Q: What does rMS-RPBEl give for monoclinic RhSb3Se4S4 in C2/m (remark: doubtful: it includes the strain energy of another functional's geometry)?
A: The energy of mixing from RhSb3S8 and RhSb3Se8 in the R-3m structure is 2.668 meV/atom.

Task: estimate the rMS-RPBEl result for monoclinic RhSb3Se6S2 in C2/m (remark: doubtful: it includes the strain energy of another functional's geometry).
Answer: energy of mixing from RhSb3S8 and RhSb3Se8 in the R-3m structure 1.686 meV/atom